{"compound": "K3CeY2Se6", "space_group": "C2/m, #12", "method": "r²SCAN+rVV10", "specific heat cv at 298 K [J g⁻¹ K⁻¹]": 0.318}